Calculated properties

Formula & Symmetry & System & Theory & Remark & Result \\
\hline
(010)-oriented Ta$_3$CN$_2$ surface & Imm2 & 13.5 Å thick & r²SCAN & - & density of states within about 0.2 eV of the Fermi level 0.329 states/eV per atom \\
FeVS$_2$Te$_2$ & Cm & - & PBE+D3(BJ) & - & density of states within about 0.2 eV of the Fermi level 0.507 states/eV per atom; spin polarisation near the Fermi level -3.38 %; largest spin moment on one atom 1.131 μB \\
(100)-oriented LaCo$_2$Ge$_2$ surface & I4/mmm & 8.0 Å thick & GGA-PBEsol & - & density of states within about 0.2 eV of the Fermi level 0.706 states/eV per atom \\
(11$\bar{2}$0)-oriented In$_3$AsSb$_2$ surface & P$\bar{3}$m1 & 8.2 Å thick & PBEsol+D3(BJ) & doubtful & density of states within about 0.2 eV of the Fermi level 0.389 states/eV per atom \\
(110)-oriented Ru$_2$ZnGe surface & P4/mmm & 4.2 Å thick & vdW-DF-cx & - & density of states within about 0.2 eV of the Fermi level 1.527 states/eV per atom \\
VS2 & P-3m1 & - & LDA (VWN) & - & density of states within about 0.2 eV of the Fermi level 0.679 states/eV per atom; mean Fermi velocity 3.458 10⁵ m/s \\
(100)-oriented PdNiGeSi surface & Pmn2$_1$ & 6.7 Å thick & GGA-PBE & - & density of states within about 0.2 eV of the Fermi level 0.414 states/eV per atom \\
(10$\bar{1}$1)-oriented hcp Rh surface & P6$_3$/mmc & 12.3 Å thick & SCAN & - & density of states within about 0.2 eV of the Fermi level 1.573 states/eV per atom \\
(11$\bar{2}$0)-oriented CoNi$_2$Si$_6$ surface & P$\bar{3}$m1 & 7.6 Å thick & GGA-PBE & - & density of states within about 0.2 eV of the Fermi level 0.285 states/eV per atom \\
(100)-oriented AuIn$_4$ surface & C2/m & 12.3 Å thick & GGA-PBEsol & - & density of states within about 0.2 eV of the Fermi level 0.473 states/eV per atom \\
(001)-oriented FeB surface & Pnma & 7.9 Å thick & GGA-PBE & - & density of states within about 0.2 eV of the Fermi level 0.645 states/eV per atom; spin polarisation near the Fermi level -45.46 %; largest spin moment on one atom 1.790 μB \\
(11$\bar{2}$0)-oriented AlV surface & P$\bar{6}$m2 & 5.5 Å thick & GGA-PBE & - & density of states within about 0.2 eV of the Fermi level 1.110 states/eV per atom \\
Ge$_2$Si & I4/mmm & - & DFT-LDA & doubtful: the k-mesh, or the interpolation on it, may be too coarse & density of states within about 0.2 eV of the Fermi level 0.422 states/eV per atom; mean Fermi velocity 12.06 10⁵ m/s \\
CoPdSi2 & P21 & (001) surface, 9.3 Å film & GGA-PBE & - & density of states within about 0.2 eV of the Fermi level 0.591 states/eV per atom \\
Ga$_2$SbAs & P4mm & - & PBEsol+D3 & doubtful & density of states within about 0.2 eV of the Fermi level 0.235 states/eV per atom; mean Fermi velocity 5.364 10⁵ m/s \\
TiSnS2Se2 & Pm & sheet, 1 layer & BLYP & - & density of states within about 0.2 eV of the Fermi level 0.210 states/eV per atom \\